With PBE+D3(BJ), we obtain for a neutral Zn vacancy defect in MgZn2O3 (P-3m1) (+3% biaxial strain in the (0001) plane (cubic {111}), 24-atom supercell) a total magnetization of the cell of 2 μ_B and a largest single-site spin moment (m_max) of 0.308 μ_B.

With PBEsol, we obtain for a neutral Sb vacancy in Al2AsSb (P3m1) (36-atom cell) (remark: doubtful) a total magnetization of the cell of 0.406 μ_B and a largest single-site spin moment (m_max) of 0.021 μ_B.

With PBE, we obtain for a Zn-on-Na substitution in NaScO2 (R-3m) ((0001)-oriented, in-plane biaxial strain of +4.5%, 1 of 7 sites doped) a total magnetization of the cell of 0.926 μ_B and a largest single-site spin moment (m_max) of 0.324 μ_B.

With PBE, we obtain for a Co-on-Fe substitution in marcasite-type FeSe2 (Pnnm) (site fraction 1/8) (remark: doubtful) a total magnetization of the cell of 1 μ_B and a largest single-site spin moment (m_max) of 0.506 μ_B.

With PBE+D3, we obtain for a B substitutional in a sheet of C (site fraction 1/32) (remark: doubtful: the moment doesn't fit the electron count, so bands are partly filled on this k-mesh) a total magnetization of the cell of 0.555 μ_B and a largest single-site spin moment (m_max) of 0.087 μ_B.

Calculations on an As-on-Te substitution in antifluorite Li2Te (12.5% As-doped) with HSEsol (remark: doubtful) yield a total magnetization of the cell of 0.253 μ_B and a largest single-site spin moment (m_max) of 0.093 μ_B.

With AM05, we obtain for an I-on-Se substitution in MnSe (C2/m) ((11-20)-oriented, in-plane biaxial strain of +2%, 1 of 18 sites doped) (remark: doubtful) a total magnetization of the cell of 0.004 μ_B and a largest single-site spin moment (m_max) of 4.082 μ_B.

Calculations on a Mn-on-Cu substitution in stannite Cu2HgSnSe4 (25% Mn-doped) with LDA (remark: doubtful: the moment doesn't fit the electron count, so bands are partly filled on this k-mesh) yield a total magnetization of the cell of 4.397 μ_B and a largest single-site spin moment (m_max) of 3.912 μ_B.

With PBEsol+U, we obtain for a N-on-O substitution (next to 1 Hf and 1 Ti) in HfGeTi2O8 (P3) (12.5% N-doped) a total magnetization of the cell of 1 μ_B and a largest single-site spin moment (m_max) of 0.524 μ_B.

Calculations on a neutral As vacancy defect (next to 4 Al) in GaAl4As5 (Imm2) (supercell size: 30 atoms) with PBE+D4 (remark: doubtful: the moment doesn't fit the electron count, so bands are partly filled on this k-mesh) yield a total magnetization of the cell of 0.889 μ_B and a largest single-site spin moment (m_max) of 0.231 μ_B.

Calculations on Bi substituting for Si (site 2 of 2) in SnGeSiN4 (Pm) (1 in 4) with PBE+D3(BJ) (remark: doubtful) yield a total magnetization of the cell of 0.500 μ_B and a largest single-site spin moment (m_max) of 0.124 μ_B.

Calculations on a Hg-on-Ga substitution in InGaZnO4 (R3m) (site fraction 1/4) with PBE (remark: doubtful) yield a total magnetization of the cell of 0.913 μ_B.

Calculations on a Se-on-As substitution (next to 6 Ba and 3 Na) in NaLiBa2As2 (P-62m) (site fraction 1/12) with rev-vdW-DF2 (remark: doubtful: the moment doesn't fit the electron count, so bands are partly filled on this k-mesh) yield a total magnetization of the cell of 0.557 μ_B and a largest single-site spin moment (m_max) of 0.018 μ_B.

With rSCAN, we obtain for a neutral Al vacancy defect (site 1 of 3) in Na3LiAl4O8 (C2) (supercell size: 32 atoms) a total magnetization of the cell of 3 μ_B and a largest single-site spin moment (m_max) of 0.619 μ_B.

With LDA, we obtain for a neutral Y interstitial in YPtSb (F-43m) (48-atom cell) (remark: doubtful) a total magnetization of the cell of 0.005 μ_B and a largest single-site spin moment (m_max) of 0.001 μ_B.

Calculations on a Bi-on-Te substitution in a sheet of Sc2Se2Te (site fraction 1/7) with vdW-DF-cx (remark: doubtful: the moment doesn't fit the electron count, so bands are partly filled on this k-mesh) yield a total magnetization of the cell of 0.529 μ_B and a largest single-site spin moment (m_max) of 0.114 μ_B.

Calculations on an Y-on-Hf substitution (site 1 of 2) in Hf3ZrO8 (Pmm2) (site fraction 1/6) with PBE (remark: doubtful: the moment doesn't fit the electron count, so bands are partly filled on this k-mesh) yield a total magnetization of the cell of 0.664 μ_B and a largest single-site spin moment (m_max) of 0.077 μ_B.

With PBEsol, we obtain for a neutral B interstitial in Al5BN6 (R3) (supercell size: 48 atoms) a total magnetization of the cell of 1 μ_B and a largest single-site spin moment (m_max) of 0.138 μ_B.

With r2SCAN, we obtain for P substituting for O (2-fold site) in PbTiO3 (Cmm2) (under -2.4% of biaxial strain in the (110) plane, 1 in 24) a total magnetization of the cell of 1 μ_B and a largest single-site spin moment (m_max) of 0.320 μ_B.

With PBE+D2, we obtain for a N-on-O substitution (next to 1 Al) in AlYO3 (P3m1) (16.7% N-doped) a total magnetization of the cell of 1 μ_B and a largest single-site spin moment (m_max) of 0.419 μ_B.

With rev-vdW-DF2, we obtain for Sb substituting for Se in Cd2SeTe (P-4m2) (12.5% Sb) (remark: doubtful) a total magnetization of the cell of 0.245 μ_B and a largest single-site spin moment (m_max) of 0.038 μ_B.

Calculations on a C-on-N substitution (next to 3 Ge) in Hf3Ge3N8 (R3) (site fraction 1/16) with PBE yield a total magnetization of the cell of 0.999 μ_B and a largest single-site spin moment (m_max) of 0.399 μ_B.

With r2SCAN, we obtain for C substituting for N (site 1 of 7) in Y2Sc2In3N7 (Imm2) (14.3% C) (remark: doubtful: the moment doesn't fit the electron count, so bands are partly filled on this k-mesh) a total magnetization of the cell of 0.733 μ_B and a largest single-site spin moment (m_max) of 0.374 μ_B.

With r2SCAN, we obtain for a neutral Zn vacancy defect (site 2 of 3) in Zn3InGaO6 (R3m) (supercell size: 33 atoms) (remark: doubtful: the moment doesn't fit the electron count, so bands are partly filled on this k-mesh) a total magnetization of the cell of 1.84 μ_B and a largest single-site spin moment (m_max) of 0.313 μ_B.